Calculated properties

Within HSE03, Mo1 Pt4 in I4/m, tetragonal is found to have a volume of 15 Å^3/atom.

Ir1 Li1 O2 in R$\bar{3}$m, rhombohedral was studied in RPA@r²SCAN, where its formation energy from the elements equals -1.2 eV/atom.